{"compound": "Zn2GeSiAs4", "space_group": "I-42m", "method": "r2SCAN", "mean atomic volume [Å³ per atom]": 22.0}
{"compound": "TiAgCu", "space_group": "I4mm", "method": "r2SCAN", "average DOS within approximately ±0.2 eV of the Fermi level [states/eV per atom]": 0.392, "mean Fermi velocity ⟨vF⟩ [10⁵ m/s]": 3.964, "spin polarisation near the Fermi level [%]": 36.92, "maximum site-projected spin moment [Bohr magnetons]": 0.517, "direction-averaged Drude plasma frequency [eV]": 3.457, "ħω_p,ab [eV]": 3.781}
{"compound": "InAlP2", "space_group": "P3m1", "system": "-2.25% uniaxial deformation along [0001]", "method": "PBEsol on HSE06 bands with spin–orbit coupling", "direction-averaged μe at 300 K [cm²/Vs]": 105.8, "μe along the stress axis at 300 K [cm²/Vs]": 36.60, "mean electron mobility transverse to the applied stress at 300 K [cm²/Vs]": 140.4, "300 K hole mobility μp, avg. over crystal directions [cm²/Vs]": 139.6, "hole mobility along the stress direction at 300 K [cm²/Vs]": 84.25, "300 K mobility of holes averaged over directions perpendicular to the stress [cm²/Vs]": 167.2, "experimental value": "Al0.5In0.5P (alloy, F-43m): electron mobility 400 cm²/(V s) (1e+17 carriers per cm³, 300 K, n-type, Se-doped)"}
{"compound": "LaZrTaO6", "space_group": "P-31c", "system": "same cell size and shape as LaTiTaO6", "method": "evGW@r2SCAN", "calculated min. direct gap [eV]": 7.170}